DFT results

formula	space group	case	theory	remark	result
alpha-gallium nitride	-	Cr incorporated on the Ga sublattice (CrGa), N↑ − N↓ equivalent to 2 μB at q = +1 and 3 μB at q = 0	HISS	-	mass-weighted displacement ΔQ between the charge states (+1/0) 1.33 amu^½ Å; largest displacement of an atom between the charge states (+1/0) 0.15 Å
diamond cubic silicon	-	S–Cl defect pair (S_Si–Cl_i), N↑ − N↓ equivalent to 0 μB at q = +1 and 1 μB at q = 0	HISS	it has rearranged away from the named sites	mass-weighted displacement ΔQ between the charge states (+1/0) 6.87 amu^½ Å; largest displacement of an atom between the charge states (+1/0) 0.76 Å
4H-silicon carbide	-	Ca incorporated on the Si sublattice (CaSi), at the k site of Si, total magnetic moment 1 μ_B for q = +1 and 2 μ_B for q = 0	DD-r2SCAN	the spin is unsure; may be a broken-symmetry spin state	mass-weighted displacement ΔQ between the charge states (+1/0) 1.13 amu^½ Å; largest displacement of an atom between the charge states (+1/0) 0.12 Å
β-silicon nitride	P63/m	P incorporated on the N sublattice (PN), nitrogen site having 3 silicon neighbours, mean distance 1.74 Å, excess of spin-up over spin-down worth 0 μB at charge 0 and 1 μB at charge -1	HISS	one charge is never the lowest (negative U)	mass-weighted displacement ΔQ between the charge states (0/-1) 2.31 amu^½ Å; largest displacement of an atom between the charge states (0/-1) 0.26 Å
alpha-quartz SiO2	P3221	As on Si's site next to a vacancy of O, net spin 1 μB at charge +2 and 0 μB at charge +1, in a metastable form at charge +2	HISS	-	mass-weighted displacement ΔQ between the charge states (+2/+1) 3.20 amu^½ Å; largest displacement of an atom between the charge states (+2/+1) 0.32 Å
corundum (alumina)	-	Sb incorporated on the Al sublattice (SbAl), N↑ − N↓ equivalent to 1 μB at q = +1 and 0 μB at q = 0	HISS	one charge is never the lowest (negative U)	mass-weighted displacement ΔQ between the charge states (+1/0) 2.01 amu^½ Å; largest displacement of an atom between the charge states (+1/0) 0.14 Å
polar orthorhombic hafnium oxide	Pca21	O monovacancy (VO), O site surrounded by 4 Hf atoms averaging 2.18 Å away, m_tot(q = +2) = 0 μB, m_tot(q = +1) = 1 μB, q = +1 not in its ground-state configuration	r2SCAN	-	mass-weighted displacement ΔQ between the charge states (+2/+1) 5.24 amu^½ Å; largest displacement of an atom between the charge states (+2/+1) 0.29 Å
monoclinic gallium oxide	-	C incorporated on the O sublattice (CO), oxygen site having 3 gallium neighbours, mean distance 1.87 Å, excess of spin-up over spin-down worth 1 μB at charge +1 and 0 μB at charge 0	DD-r2SCAN	one charge is never the lowest (negative U)	mass-weighted displacement ΔQ between the charge states (+1/0) 2.51 amu^½ Å; largest displacement of an atom between the charge states (+1/0) 0.20 Å